First-principles data

Within r2SCAN+rVV10 with HSE06 band edges, the point defect O_i in Hg2GeO4 (space group Fddd) (atomic chemical potentials pinned by the products of host decomposition) (remark: further charges may be stable) is found to have a midgap formation energy of 2.62 eV.
The (100) face of Ag2CdSiTe2Se2 (space group C2) (top layer a half-occupied layer of Ag, then Te, from the bulk band edges) was studied in r2SCAN+rVV10, where its ionization energy equals 4.97 eV.
Within r2SCAN+U, the (100) face of SrCaCrF7 (space group Pnma) (top layer F, then CaF4) is found to have an energy of occupied surface states above the valence band maximum of 0.65 eV, an empty surface state depth below E_C of 0.14 eV and a scalar surface stress ½ Tr f (positive if tensile) of 0.4 N/m.
The (001) face of C20H24N2O14Rb2 (space group P-1) (top layer H, then HO2, from the bulk band edges) was studied in HSE, where its ionization energy equals 6.28 eV.
Within r²SCAN, the (010) face of CePdIn4 (space group Cmcm) (top layer 2 In, then In) is found to have an E_vac − E_F of 4.05 eV.
Within r²SCAN, the (100) face of Ti6Mn5Pt (space group Immm) (top layer Ti6Mn5Pt, then Ti6Mn5Pt) is found to have a perpendicular relaxation of the outermost platinum atoms away from the slab's central plane of -0.07 Å, a perpendicular relaxation of the outermost manganese atoms away from the slab's central plane of -0.05 Å and a perpendicular relaxation of the outermost titanium atoms away from the slab's central plane of 0.22 Å.
Within HSE, the point defect Si_Mg in Mg2Si2AsP3 (space group C2) is found to have a (2+/+) charge transition level above the VBM of 1.29 eV, a (2+/+) charge transition level below the CBM of 0.65 eV, a (+/0) charge transition level above the VBM of 1.53 eV and a (+/0) charge transition level below the CBM of 0.40 eV.
Within HSE, V_C–Al_Si in zinc-blende SiC (remark: shallow levels aren't counted) is found to have a most positive stable charge state of 1 e and a lowest stable net charge of 0 e.